DFT results

In0.0625Ga0.9375P/AlP on AlP(001) / HSE06 + SOC / conduction band discontinuity ΔE$_{c}$ (positive if higher in AlP) -0.579 eV / valence band discontinuity ΔE$_{v}$ (positive if higher in In$_{0.0625}$Ga$_{0.9375}$P) 0.621 eV / calculated E$_{g}$(In$_{0.0625}$Ga$_{0.9375}$P) 2.208 eV / calculated E$_{g}$(AlP) 2.250 eV
crystalline IrZn on top of ZrO$_{2}$, with 7 O/nm² at the interface / r2SCAN (remark: a learned potential made the glass) / work function of the separated electrode 5.181 eV / unrelaxed work of separation 2.804 J m-2
NaF(100)/orthorhombic BaTiO$_{3}$(100) interface / r2SCAN+rVV10 with HSE06 band edges / valence band discontinuity ΔE$_{v}$ (positive if higher in NaF) -2.22 eV / conduction band discontinuity ΔE$_{c}$ (positive if higher in NaF) 3.10 eV
Fe(110) on an ε-TaN-structured TaN(11$\bar{2}$0) substrate / r2SCAN+rVV10 / ideal work of separation 3.21 J m-2 / metal–substrate work of adhesion W$_{a}$ (not exceeding 2σ_metal) 3.21 J m-2 / equilibrium wetting angle θ$_{eq}$ 83 deg / interfacial spacing d 1.70 Å
orthorhombic lead bromide (100)/cubic rubidium hexachloroplatinate (110) junction / r2SCAN+rVV10 with HSE06 band edges / valence band discontinuity ΔE$_{v}$ (positive if higher in PbBr$_{2}$) 0.83 eV
crystalline MoNbN$_{2}$ on top of Al$_{2}$O$_{3}$ / r2SCAN (remark: a learned potential made the glass; this method failed its lab check) / effective work function 3.675 eV
Hf(0001) on top of ThOTe(001) / r2SCAN+rVV10 / closest atomic contact across the interface 2.78 Å / dipole potential step across the interface 0.02 eV
PbZrO3/LaAl0.5Y0.5O3 on PbZrO3(001) / a dielectric-dependent hybrid + SOC / valence band discontinuity ΔE$_{v}$ (positive if higher in PbZrO$_{3}$) 0.831 eV / calculated E$_{g}$(PbZrO$_{3}$) 3.495 eV / calculated E$_{g}$(LaAl$_{0.5}$Y$_{0.5}$O$_{3}$) 6.492 eV
Cu(001) on a MgGa$_{2}$O$_{4}$(001) substrate / r2SCAN+rVV10 / interfacial spacing d 2.19 Å
ZnTe(110)/GeS(100) interface / r2SCAN+rVV10 with HSE06 band edges / valence band discontinuity ΔE$_{v}$ (positive if higher in ZnTe) -0.27 eV / conduction band discontinuity ΔE$_{c}$ (positive if higher in ZnTe) 0.07 eV
PdTe$_{2}$ on top of Ge(001) / r2SCAN with HSE06 band edges (remark: this method failed its lab check) / n-type Schottky barrier height 0.49 eV / p-type Schottky barrier height 0.17 eV
RuB$_{2}$(110) on top of InGaP$_{2}$(112) [zincblende (110)] / r2SCAN+rVV10 / closest atomic contact across the interface 2.06 Å / dipole potential step across the interface 0.80 eV
SrGe on top of 3C-SiC(001) / r2SCAN / interfacial energy per unit area (γ$_{int}$) 1.79 J m-2
Bi3Cd on amorphous Al2O3 / r2SCAN (remark: a learned potential made the glass) / work function of the separated electrode 4.082 eV / unrelaxed work of separation 0.330 J m-2
crystalline VC on top of Al$_{2}$O$_{3}$, with 4.5 O/nm² at the interface / r2SCAN (remark: a learned potential made the glass) / work function of the separated electrode 5.238 eV
Ti$_{0.9}$Zn$_{0.1}$O$_{1.9}$ gate dielectric on GaN / r2SCAN with hybrid band edges (remark: a learned potential made the glass; this method failed a lab check: barrier for electrons) / electron barrier height 0.71 eV
I-42d MgSiAs2(110) on I-42d AgAlSe2(110) / HSE06 (remark: not checked against measurements) / valence band discontinuity ΔE$_{v}$ (positive if higher in MgSiAs$_{2}$) 0.63 eV / conduction band discontinuity ΔE$_{c}$ (positive if higher in MgSiAs$_{2}$) 0.07 eV
B$_{6}$As(10$\bar{1}$1)/AlInAs$_{2}$(112) [zincblende (110)] interface / r2SCAN+rVV10 with HSE06 band edges / valence band discontinuity ΔE$_{v}$ (positive if higher in B$_{6}$As) -0.63 eV / conduction band discontinuity ΔE$_{c}$ (positive if higher in B$_{6}$As) 1.37 eV
MgO(100) on top of Pd(100) / r2SCAN+rVV10 (remark: this method missed its lab check) / clamped-ion relative permittivity of the film in the thickness direction 3.02
Se_Ge at the GaAs/Ge(001) heterointerface, 1.55 × 10¹⁴ atoms per square centimeter / r2SCAN / E(Ge site, interior of Ge) − E(main interface site) 0.37 eV / relative energy (Ge site in the 7th atomic layer of Ge vs. main interface site) 0.36 eV / energy at the substitutional site in the third Ge atomic layer relative to the main interface site 0.37 eV / substitutional impurity energy in the second atomic plane of germanium, referenced to the principal interface site 0.00 eV
Pd2Si on InP(001) / r2SCAN / interfacial energy per unit area (γ$_{int}$) 0.80 J m-2
β-Ga$_{2}$O$_{3}$/β-AlGaO$_{3}$ on a (001) β-Al$_{0.75}$Ga$_{1.25}$O$_{3}$ substrate / a dielectric-dependent hybrid + SOC (remark: this method failed a lab check: barrier for holes) / valence band discontinuity ΔE$_{v}$ (positive if higher in β-Ga$_{2}$O$_{3}$) 0.099 eV
In$_{0.5}$Ga$_{0.5}$As$_{0.3125}$P$_{0.6875}$/ZnSe$_{0.625}$S$_{0.375}$ on a (110) Ge substrate / HSE06 + SOC / valence band discontinuity ΔE$_{v}$ (positive if higher in In$_{0.5}$Ga$_{0.5}$As$_{0.3125}$P$_{0.6875}$) 0.852 eV / calculated E$_{g}$(In$_{0.5}$Ga$_{0.5}$As$_{0.3125}$P$_{0.6875}$) 1.552 eV / calculated E$_{g}$(ZnSe0.625S0.375) 2.409 eV
YSn$_{3}$ on top of InGaAs$_{2}$(001) / r2SCAN / interfacial energy per unit area (γ$_{int}$) -0.23 J m-2